Compound, Symmetry, Method, Remark, Result
tetragonal Sc2AuAl, "P4/mmm, no. 123", r2SCAN, -, "electrons per atom (filled shells, Sc 3d) 1.9; band centre from the Fermi level (filled shells, Sc 3d) -2.13 eV; electrons per atom (filled shells, Au 5d) 9.6; band centre from the Fermi level (filled shells, Au 5d) -5.25 eV; electrons per atom (filled shells, Al 3p) 2.6; band centre from the Fermi level (filled shells, Al 3p) -2.51 eV"
rhombohedral Ba3Pt7Al2, "R-3m, no. 166", r2SCAN, -, "electrons per atom (filled shells, Ba 5p) 5.9; band centre from the Fermi level (filled shells, Ba 5p) -13.55 eV; electrons per atom (filled shells, Pt 5d) 9.2; band centre from the Fermi level (filled shells, Pt 5d) -3.23 eV; electrons per atom (filled shells, Al 3p) 2.2; band centre from the Fermi level (filled shells, Al 3p) -4.25 eV"
monoclinic KInSiSe2S, "C2/m, no. 12", r²SCAN+rVV10, -, calculated least direct gap 1.86 eV
La4Co2In5, P2/m, r2SCAN, -, energy of formation -0.38 eV per atom
monoclinic K2CeSe3, "C2/m, no. 12", r²SCAN+rVV10, -, volume 30.9 Å³ per atom
rhombohedral Cs2CeV3F12, "R-3m, no. 166", r²SCAN+U, -, nearest neighbours (V–F) 2.00 Å; nearest neighbours (Ce–F) 2.35 Å; nearest neighbours (Cs–F) 3.01 Å
cubic Ra2MgNpO6, "Fm-3m, no. 225", r2SCAN, -, energy of formation -3.15 eV per atom
Y2Pt3ZnGe4, P-4m2, r2SCAN, -, field gradient Vzz (Y) 4.28 ×10²¹ V/m²; field gradient's asymmetry (Y) 0.08; field gradient Vzz (Zn) -2.12 ×10²¹ V/m²; field gradient's asymmetry (Zn) 0.00; quadrupole coupling size (Zn) 6.25 MHz; highest NQR line (Zn) 1.87 MHz
tetragonal HfPt5Al, "P4/mmm, no. 123", r2SCAN, "metallic, and in good metals electrons carry most of the heat", electronic thermal conductivity by Wiedemann Franz at 300 K 82 W/(m K); bulk over shear modulus 2.25; longitudinal sound speed 4.45 km/s; transverse sound speed 2.35 km/s; mean sound speed 2.62 km/s; Debye temperature 309 K; minimum lattice thermal conductivity 0.80 W/(m K)
trigonal AcPuZrO6, "P-31c, no. 163", r2SCAN, -, nearest neighbours (Zr–O) 2.11 Å; nearest neighbours (Pu–O) 2.14 Å; nearest neighbours (Ac–O) 2.56 Å
trigonal Sr2Co3, "P-3m1, no. 164", r²SCAN+rVV10, "metallic, and in good metals electrons carry most of the heat", bulk over shear modulus 2.63; longitudinal sound speed 3.67 km/s; transverse sound speed 1.84 km/s; mean sound speed 2.07 km/s; Debye temperature 209 K; minimum lattice thermal conductivity 0.47 W/(m K)
monoclinic NaLi2Nb3N6, "C2/m, no. 12", r2SCAN, -, energy above hull 50 meV/atom; cohesive energy 5.40 eV/atom; density 5.02 g/cm³